DFT results

When Nb2Ni in C2/m is calculated with SG4, the average DOS within approximately ±0.4 eV of the Fermi level is 0.844 states/eV per atom.